Calculated properties

According to r²SCAN+rVV10, Rb2CeAcTe4 (P2/m) has a mean Bader basin volume (Rb) of 30.4 Å³, a mean Bader basin volume (Ce) of 23.5 Å³, a mean Bader basin volume (Ac) of 27.6 Å³ and a mean Bader basin volume (Te) of 54.8 Å³. According to r²SCAN, Ca2B8O15 (P-1) has a mean Bader basin volume (Ca) of 12.1 Å³, a mean Bader basin volume (B) of 1.4 Å³ and a mean Bader basin volume (O) of 14.7 Å³.